{"compound": "rhombohedral TiFe₃Bi₃CaO₁₂", "space_group": "No. 146", "system": "on the lattice of SrBi3Fe3TiO12", "method": "BEEF-vdW", "maximum local spin moment [μ_B]": 3.986}
{"compound": "monoclinic C₄H₈CuN₂O₄", "space_group": "No. 14", "system": "at 2 GPa", "method": "MN15", "maximum local spin moment [μ_B]": 0.685}
{"compound": "monoclinic CoAuNa₂O₄", "space_group": "No. 6", "system": "+2% biaxial strain in the (100) plane", "method": "MS1", "maximum local spin moment [μ_B]": 1.677}
{"compound": "trigonal MnScCsI₆", "space_group": "No. 149", "system": "-3% biaxial strain in the (0001) plane", "method": "PBEsol+SOC", "maximum local spin moment [μ_B]": 4.288, "largest magnitude of the atomic orbital moment μ_L [μ_B]": 0.030}